Calculated properties

When the point defect Mg_La in hexagonal La₂O₃ (#164) is calculated with HSE06, the minimum Mg–O interatomic distance in charge state +2 is 1.97 Å, the magnitude of the Mg displacement from its lattice site for defect charge +2 is 0.51 Å, the minimum Mg–O interatomic distance in charge state +1 is 1.98 Å, the magnitude of the Mg displacement from its lattice site for defect charge +1 is 0.50 Å, the minimum Mg–O interatomic distance in charge state -1 is 2.02 Å and the magnitude of the Mg displacement from its lattice site for defect charge -1 is 0.67 Å.